Simulation summary

Within PET-OMat, harmonic, on a structure that the potential relaxed and DFT didn't, K4FeTe3 (P21/m) is found to have a lowest zone-center optical phonon frequency (MLIP, imaginary shown as negative) of 26 cm-1, a ML-potential frequency of the top Gamma-point phonon excluding the LO shift of 237 cm-1, a phonon ω_min over cell-doubling q (ML potential, < 0 if imaginary) of 14 cm-1, a frequency of the most unstable phonon mode with a machine-learned interatomic potential (negative, or 0 if all modes are stable) of 0 cm-1, a maximum phonon frequency (machine-learning potential) of 237 cm-1 and an average phonon frequency from a machine-learning interatomic potential of 90 cm-1.